Formula; Space group; Case; Theory; Remark; Result
Co; P63/mmc; cleavage through a sheet of In on Co sites in the (0001) plane, 4.78 In per nm² or 1 per 4 primitive cells of the plane, neutral cell, cut between atomic planes 1.98 Å apart; PBEsol; this method missed its lab check; "segregation energy per In atom from the bulk to the relaxed fracture surface (negative for an embrittler) -2.28 eV; relative change in relaxed work of separation with respect to the pure crystal -34.5 %"
Si; Fd-3m; cleavage through a sheet of In on Si sites in the (100) plane, 1.69 In per nm² or 1 per 4 primitive cells of the plane, neutral cell, cut between atomic planes 1.36 Å apart; r2SCAN; not checked against measurements; "segregation energy per In atom from the bulk to the relaxed fracture surface (negative for an embrittler) -1.53 eV; relative change in relaxed work of separation with respect to the pure crystal -14.2 %; relaxed work of separation W_sep (both surfaces combined) 2.51 J m⁻²"